Task: estimate the DFT-PBEsol result for a 6-atom Cu cluster on bare Si(100), with buckled dimers (p(2×2)) (lowest form found, unreacted with the surface) (remark: the same calculation in r2SCAN+rVV10 missed its lab check; an atom lies within the surface; a cluster fell apart in this method).
Answer: energy released per atom when isolated adatoms aggregate into the cluster (positive if exothermic) 0.40 eV, excess energy per atom relative to the bulk metal 0.37 eV, per-atom atomisation energy of the adsorbed cluster into gas-phase atoms, leaving the clean slab 3.71 eV, fragmentation energy into adsorbed clusters of 4 and 2 atoms 1.26 eV and fragmentation energy into adsorbed clusters of 3 and 3 atoms 1.09 eV